r2SCAN+rVV10//rev-vdW-DF2 gives CH2CCH2 adsorbed on Al-terminated NiAl(100) (remark: the same calculation in rev-vdW-DF2 missed its lab check on binding energies) a harmonic free energy of adsorption at 10 Pa (200 °C) of -1.74 eV, a harmonic free energy of adsorption at 10 Pa (300 °C) of -1.47 eV and a harmonic free energy of adsorption at 10 Pa (400 °C) of -1.20 eV. HSE06 on r2SCAN+rVV10 geometries predicts that polar orthorhombic (Pca21) HfO2 with Lu on 6.25% of the cation sites and compensating vacancies on 1.56% of the O sites ((001) film at -2% biaxial strain, one quasi-random Hf30Lu2O63 cell, uniform polarization reversal with the polar and spacer layers swapping roles) has a calculated band gap (at the transition state) of 5.40 eV.